First-principles data

Crystal & Space group & System & Theory & Remark & Result \\
\hline
GeCu2O4 & No. 15 & +1.2% [100] uniaxial strain & HSE & - & theoretical band-gap energy 3.21 eV \\
Mg3Hg3S4Te2 & No. 156 & - & MS0 & - & E_form -0.65 eV atom⁻¹ \\
WRu2Cu & Cmcm & - & TM & doubtful: it includes the strain energy of another functional's geometry & E_form 0.11 eV atom⁻¹ \\
YLuPSbO8 & No. 119 & - & GGA-PBEsol & - & θ_D^el 424.8 K \\